Compound	Space group	System	Method	Remark	Result	observed
rhombohedral MgZn4S5	R3m, No. 160	-	PBE	-	hole mass (harmonic mean over directions) 0.477 m_e; shear modulus (Hill average) 28.98 GPa; Young's modulus (Hill average) 75.87 GPa; elastic constant C11 108.4 GPa; elastic constant C12 49.93 GPa	-
monoclinic Ga2AlInAs2Bi2	Pm, No. 6	-	PBEsol	-	mean distance from Bi to its 4 nearest neighbours 2.719 Å	-
monoclinic MoReS4	C2/m, No. 12	isolated sheet, 1 monolayer	PET-MAD-S 1.6 (machine-learned potential)	doubtful: it includes the strain energy of another functional's geometry	formation energy -0.68 eV per atom	-
CsCl-type KCl(110) slab	-	film thickness 10.9 Å	PBEsol	doubtful: it includes the strain energy of another functional's geometry	surface energy 0.22 J/m²	KCl (Fm-3m): surface energy = 0.11 J/m² (298 K)